{"formula": "rhombohedral ScCuO2", "xc": "HSE06", "highest vibration at Γ, without the longitudinal shift, in HSE06 [cm⁻¹]": 701, "strength of the strongest infrared line in HSE06 [km/mol per formula unit]": 2005, "strength per volume of all the infrared lines in HSE06 [km/mol per Å³]": 56.01, "share of the strongest infrared line in the strength of all, in HSE06 [%]": 70, "frequency of the strongest infrared line in HSE06 [cm⁻¹]": 352}
{"formula": "murdochite-type MnNi6O8", "xc": "HSE06", "highest vibration at Γ, without the longitudinal shift, in HSE06 [cm⁻¹]": 622, "strength of the strongest infrared line in HSE06 [km/mol per formula unit]": 4017, "strength per volume of all the infrared lines in HSE06 [km/mol per Å³]": 60.17, "share of the strongest infrared line in the strength of all, in HSE06 [%]": 46, "frequency of the strongest infrared line in HSE06 [cm⁻¹]": 419}
{"formula": "SnIn2ZnAs4", "sg": "I-4, tetragonal", "xc": "HSE06", "highest vibration at Γ, without the longitudinal shift, in HSE06 [cm⁻¹]": 236, "strength of the strongest infrared line in HSE06 [km/mol per formula unit]": 548, "strength per volume of all the infrared lines in HSE06 [km/mol per Å³]": 7.30, "share of the strongest infrared line in the strength of all, in HSE06 [%]": 35, "frequency of the strongest infrared line in HSE06 [cm⁻¹]": 227}
{"formula": "B2O3", "sg": "P212121", "xc": "HSE06+D3", "highest vibration at Γ, without the longitudinal shift, in HSE06 [cm⁻¹]": 1541, "share of the strongest infrared line in the strength of all, in HSE06 [%]": 42, "strength of the strongest infrared line in HSE06 [km/mol per formula unit]": 2401, "strength per volume of all the infrared lines in HSE06 [km/mol per Å³]": 112.11, "frequency of the strongest infrared line in HSE06 [cm⁻¹]": 1277}
{"formula": "Ba3ScRuO6", "sg": "R-3c", "xc": "HSE06", "highest vibration at Γ, without the longitudinal shift, in HSE06 [cm⁻¹]": 599, "strength of the strongest infrared line in HSE06 [km/mol per formula unit]": 2043, "strength per volume of all the infrared lines in HSE06 [km/mol per Å³]": 47.90, "share of the strongest infrared line in the strength of all, in HSE06 [%]": 25}
{"formula": "RuS2", "sg": "Pbca, orthorhombic", "xc": "HSE06", "highest vibration at Γ, without the longitudinal shift, in HSE06 [cm⁻¹]": 468, "strength of the strongest infrared line in HSE06 [km/mol per formula unit]": 157, "strength per volume of all the infrared lines in HSE06 [km/mol per Å³]": 14.02, "share of the strongest infrared line in the strength of all, in HSE06 [%]": 25, "frequency of the strongest infrared line in HSE06 [cm⁻¹]": 396}
{"formula": "Cu2CdSiS4", "sg": "Pmn21", "xc": "HSE06", "highest vibration at Γ, without the longitudinal shift, in HSE06 [cm⁻¹]": 531, "strength of the strongest infrared line in HSE06 [km/mol per formula unit]": 546, "strength per volume of all the infrared lines in HSE06 [km/mol per Å³]": 14.22, "share of the strongest infrared line in the strength of all, in HSE06 [%]": 25, "frequency of the strongest infrared line in HSE06 [cm⁻¹]": 499}
{"formula": "Ni4Mg2SiO8", "sg": "I4/mmm, tetragonal", "xc": "HSE06", "highest vibration at Γ, without the longitudinal shift, in HSE06 [cm⁻¹]": 671, "strength of the strongest infrared line in HSE06 [km/mol per formula unit]": 3188, "strength per volume of all the infrared lines in HSE06 [km/mol per Å³]": 64.16, "share of the strongest infrared line in the strength of all, in HSE06 [%]": 35, "frequency of the strongest infrared line in HSE06 [cm⁻¹]": 404}